Q: What does RPBE on rescaled r2SCAN geometries give for a freestanding 0.71 nm (111) film of Al3Sc (scandium trialuminide) (Pm-3m) (3 atomic layers, with 3.5 Cl atoms/nm² adsorbed in an ordered layer on the top face) (remark: this method missed its lab check on elements' work functions)?
A: The average work function of the top and bottom surfaces is 4.25 eV.

Q: What does PBEsol on rescaled r2SCAN geometries give for a freestanding 1.37 nm (111) film of Mo (molybdenum) (Im-3m) (15 atomic layers) (remark: this method missed its lab check on elements' work functions)?
A: The electron work function is 4.10 eV.

Q: What does RPBE on rescaled r2SCAN geometries give for a free-standing 3.05 nm thick (110) film of NiSi2 (Fm-3m) (16 atomic layers) (remark: this method missed its lab check on elements' work functions)?
A: The electron work function is 4.51 eV.

Q: What does r2SCAN+rVV10 give for initially unpassivated ruthenium (10-10) surface with oxygen adsorbed to an areal density of 8.7 atoms/nm² (0.92 nm² cell) (remark: r2SCAN+rVV10's magnetism here may be an artefact; this method missed its lab check on level shifts)?
A: The φ is 6.19 eV and the work-function difference, modified minus unmodified surface is 1.33 eV.

Task: estimate the PBEsol result for a freestanding 0.23 nm (111) film of Pt (platinum) (Fm-3m) (1 atomic layer) (remark: this method missed its lab check on elements' work functions).
Answer: electron work function 6.79 eV

Task: estimate the PBEsol on rescaled r2SCAN geometries result for an isolated [110] nanowire with a diameter of 0.95 nm, made of PtAl (P2_13) (34 atoms per repeat, as Al17Pt17) (remark: this method missed its lab check on elements' work functions; partly reconstructed from the ideal cut).
Answer: electron work function 4.49 eV

Q: What does r2SCAN give for a free-standing 0.64 nm diameter [111] nanowire of RhSi (P213) (20 atoms per repeat, as Rh10Si10) (remark: this method missed its lab check on elements' work functions; counted from a Fermi level inside its gap)?
A: The electron work function is 4.47 eV.

Q: What does r2SCAN+rVV10 give for a full inhibitor layer of acetylacetone (enol) (bound by Hacac + OH* → C5H7O2* + H2O) on amorphous-like RuO2 layer on Ru(0001) with 3.8 surface OH per nm² (modelling Ru's native oxide) (1.57 nm² cell, 2.5 molecules per nm²) (remark: one patch of a glass that a learned potential made; sensitive to the site)?
A: The E_vac − EF is 3.94 eV.

Task: estimate the r2SCAN+rVV10 result for pseudomorphic Au on single-layer WS2 (3 monolayers).
Answer: E_vac − EF 4.81 eV, nearest-neighbour distance between first-layer atoms and substrate S atoms 2.45 Å, average Bader charge of the first-layer atoms 0.02 e, abs(μ_spin) per atom (Hirshfeld, top layer) 0.00 μB and d-band center of the topmost atomic layer (EF = 0) -3.46 eV

Task: estimate the r2SCAN result for an isolated [2-1-10] nanowire with a diameter of 0.79 nm, made of VSi2 (vanadium disilicide) (P6_222) (18 atoms per repeat, as V6Si12) (remark: this method missed its lab check on elements' work functions; partly reconstructed from the ideal cut; magnetic here, unlike the bulk, perhaps spuriously).
Answer: electron work function 4.66 eV

Task: estimate the RPBE//r2SCAN+rVV10 result for initially unpassivated copper (100) surface with chlorine adsorbed to an areal density of 3.9 atoms/nm² (1.01 nm² cell) (remark: r2SCAN+rVV10 missed its lab check on level shifts).
Answer: φ 4.71 eV and work-function difference, modified minus unmodified surface 0.37 eV

Q: What does RPBE on rescaled r2SCAN geometries give for a freestanding 1.76 nm (111) film of Rh (rhodium metal) (Fm-3m) (8 atomic layers, with 8 N atoms/nm² adsorbed in an ordered layer on the top face) (remark: this method missed its lab check on elements' work functions)?
A: The average work function of the top and bottom surfaces is 5.41 eV.

Task: estimate the RPBE on rescaled r2SCAN geometries result for an isolated [100] nanowire with a diameter of 0.8 nm, made of TaAs (tantalum arsenide) (I4_1md) (10 atoms per repeat, as Ta5As5) (remark: this method missed its lab check on elements' work functions).
Answer: electron work function 3.95 eV

Task: estimate the rev-vdW-DF2 result for OH-covered Si-terminated CoSi2(111) (1.12 nm² cell) (remark: lies above a mixture of thinner and denser layers in rev-vdW-DF2).
Answer: WF at 3.6 per nm² 4.79 eV and mean Bader charge per adsorbate at 3.6 per nm² -0.78 e

Q: What does RPBE on rescaled r2SCAN geometries give for an isolated [100] nanowire with a diameter of 0.43 nm, made of CuAl2 (copper dialuminide) (I4/mcm) (6 atoms per repeat, as Al4Cu2) (remark: this method missed its lab check on elements' work functions; partly reconstructed from the ideal cut)?
A: The electron work function is 4.26 eV.

Q: What does rev-vdW-DF2 give for N(CH3)2-covered Al-terminated RuAl(100) (1.07 nm² cell)?
A: The WF at 0.9 per nm² is 3.17 eV, the mean Bader charge per adsorbate at 0.9 per nm² is -0.92 e, the WF at 1.9 per nm² is 3.01 eV, the mean Bader charge per adsorbate at 1.9 per nm² is -0.93 e, the WF at 2.8 per nm² is 2.89 eV and the mean Bader charge per adsorbate at 2.8 per nm² is -0.93 e.